Simulation summary

At the r2SCAN+rVV10 level, a perovskite CaTiO3 supercell of 8 formula units with 1 Ti replaced by Mg and another 1 by W (most stable configuration found, fully relaxed, P1 symmetry, pseudocubic a ≤ b ≤ c) (remark: not checked against measurements; includes local shifts around the defects) shows a mean polar displacement Δ_Ti along a of 0.023 angstrom, an average Ti polar off-centering along b of 0.001 angstrom and an average polar shift of Ti in the c direction of 0.031 angstrom.
At the r2SCAN+rVV10 level, anatase-type TiO2 with 1 Zn on the Ti sublattice and 1 Zn in interstitial positions per 16 formula units (lowest-energy ordering found, stress-free Pmm2 structure, ideal anatase setting with a ≤ b) (remark: not checked against measurements; functionals give different space groups; includes local shifts around the defects) shows a mean polar displacement Δ_Ti along a of 0.000 angstrom, an average Ti polar off-centering along b of 0.000 angstrom and an average polar shift of Ti in the c direction of 0.005 angstrom.
At the DFT-PBEsol level, CaTiO3 (perovskite, 8 f.u. cell, 4 Na in place of Ca, 4 Nb in place of Ti) (P1, one SQS, σij = 0, pseudocubic frame with a ≤ b ≤ c) (remark: not checked against measurements; the perovskite cell's tilts and polarity may come from its cation order; includes local shifts around the defects) shows a mean polar displacement Δ_Ti along a of 0.003 angstrom, an average Ti polar off-centering along b of 0.020 angstrom and an average polar shift of Ti in the c direction of 0.115 angstrom.
At the r2SCAN+rVV10 level, CaTiO3 (perovskite, 8 f.u. cell, 4 Nd in place of Ca, 4 Al in place of Ti) (P1, one SQS, σij = 0, pseudocubic frame with a ≤ b ≤ c) (remark: not checked against measurements; the perovskite cell's tilts and polarity may come from its cation order; includes local shifts around the defects) shows a mean polar displacement Δ_Ti along a of 0.004 angstrom, an average Ti polar off-centering along b of 0.025 angstrom and an average polar shift of Ti in the c direction of 0.012 angstrom.
According to DFT-PBEsol, BaTiO3 perovskite (1 W_Ti + 1 Ba vacancy per 8 f.u.) (minimum-energy configuration among those sampled, fully optimized, R3m symmetry, a ≤ b ≤ c in pseudocubic notation) (remark: not checked against measurements; includes local shifts around the defects) has a mean polar displacement Δ_Ti along a of 0.099 angstrom, an average Ti polar off-centering along b of 0.099 angstrom and an average polar shift of Ti in the c direction of 0.099 angstrom.
According to DFT-PBEsol, a perovskite SrTiO3/SrSnO3 (110) superlattice ((m, n) = (1, 1) cation planes, stress σ = 0, SG P21, apc ≤ bpc) (remark: not checked against measurements; omits the quantum motion that keeps real SrTiO3 non-polar) has a mean polar displacement Δ_Ti along a of 0.000 angstrom, an average Ti polar off-centering along b of 0.000 angstrom, an average polar shift of Ti in the c direction of 0.161 angstrom and an ionic contribution to the polarization based on formal charges of 12.5 μC/cm2.
According to r2SCAN+rVV10, BaTiO3 (perovskite, 8 f.u. cell, 1 La in place of Ba, 1 N in place of O) (minimum-energy configuration among those sampled, fully optimized, Cm symmetry, a ≤ b ≤ c in pseudocubic notation) (remark: not checked against measurements; includes local shifts around the defects) has a mean polar displacement Δ_Ti along a of 0.062 angstrom, an average Ti polar off-centering along b of 0.062 angstrom and an average polar shift of Ti in the c direction of 0.135 angstrom.
At the DFT (LDA) level, (In, W) co-doped rutile TiO2 with 2 In and 1 W on Ti sites in 16 formula units (most stable of the configurations tested, unstressed P1 structure, axes as in ideal rutile with a ≤ b) (remark: not checked against measurements; the rutile cell can't hold a distortion that may lower it; undoped rutile TiO2 comes out much too soft; includes local shifts around the defects) shows a mean polar displacement Δ_Ti along a of 0.026 angstrom, an average Ti polar off-centering along b of 0.023 angstrom, an average polar shift of Ti in the c direction of 0.017 angstrom and an ionic contribution to the polarization based on formal charges of 7.4 μC/cm2.
At the r2SCAN+rVV10 level, a perovskite BaTiO3 supercell of 8 formula units with 1 Ti replaced by Zn and another 2 by Ta (minimum-energy configuration among those sampled, fully optimized, Cm symmetry, a ≤ b ≤ c in pseudocubic notation) (remark: not checked against measurements; includes local shifts around the defects) shows a mean polar displacement Δ_Ti along a of 0.060 angstrom, an average Ti polar off-centering along b of 0.106 angstrom and an average polar shift of Ti in the c direction of 0.106 angstrom.
According to DFT-PBEsol, the Ruddlesden-Popper form of Ba4Ti3O10 (stress-free, space group Fmm2, the ideal Ruddlesden-Popper cell's axes a ≤ b) (remark: not checked against measurements) has a mean polar displacement Δ_Ti along a of 0.094 angstrom, an average Ti polar off-centering along b of 0.094 angstrom and an average polar shift of Ti in the c direction of 0.000 angstrom.
According to r2SCAN+rVV10, Ca-substituted Ruddlesden-Popper Sr5Ti4O13 (1 Ca on Sr sites per 2 f.u.) (stress-relaxed, space-group P1, aristotype Ruddlesden-Popper axes labelled so that a ≤ b) (remark: not checked against measurements; includes local shifts around the defects) has a mean polar displacement Δ_Ti along a of 0.001 angstrom, an average Ti polar off-centering along b of 0.018 angstrom and an average polar shift of Ti in the c direction of 0.002 angstrom.